[HSE06] cubic CaSnF6 (space group #225), at 4 GPa: computed energy gap = 8.4 eV